DFT results

crystal & case & method & remark & O 1s binding energy shift in the initial-state approximation, relative to the O mean in the pristine film [eV] & initial-state ΔBE(O 1s) vs. the same atom without the defect [eV] \\
\hline
InGaZnO$_{4}$ (amorphous, quench rate = 3 K/ps) & O atom (bonded to 2 In, 1 Ga and 1 Zn; 3.02 Å from the defect) at an O vacancy holding one H (charge +1; as H on metal; the missing O was bonded to 2 In and 1 Ga; nearest metals Ga at 1.9 Å, In at 2.0 Å, In at 2.4 Å, Ga at 3.3 Å and Zn at 3.4 Å) & DFT-r2SCAN & not checked against measurements; a learned potential made the glass; without the cell's charged background, about 0.2 eV higher per unit of positive charge; with the core hole its sign may differ & 0.17 & 0.11 \\
amorphous In-Ga-Zn oxide (In:Ga:Zn = 2:1:1) & O atom (bonded to 1 In, 1 Ga and 2 Zn; 2.84 Å from the defect) at interstitial H (charge -1; as H on metal; nearest metals Zn at 1.6 Å, In at 2.1 Å, Ga at 2.7 Å, Zn at 2.8 Å and In at 3.2 Å) & DFT-r2SCAN & not checked against measurements; a learned potential made the glass; usually not the lowest form at this charge; without the cell's charged background, about 0.2 eV higher per unit of positive charge; with the core hole its sign may differ & 0.08 & -0.06 \\